Simulation summary

* AgMg2AlSe4 in I-42m, electrons: HSE06 + spin-orbit coupling Seebeck coefficient at 900 K (doping 1e+18 per cm³) -427 μV/K, Seebeck coefficient at 900 K (doping 1e+19 per cm³) -235 μV/K, Seebeck coefficient at 900 K (doping 1e+20 per cm³) -85 μV/K
* 4H-stannic sulfide: r2SCAN and r2SCAN+rVV10 (remark: signs depend on the cell's orientation) ions' part of the Pockels coefficient (r51) 0.08 pm/V, ions' part of the Pockels coefficient (r33) 0.19 pm/V, ions' part of the Pockels coefficient (r13) 0.05 pm/V